Computed values

We ran DFT-PBEsol on the (110) surface of Zr4PdAg (P4/mmm) (9.3 Å film) and found that its surface energy is 1.88 J/m2.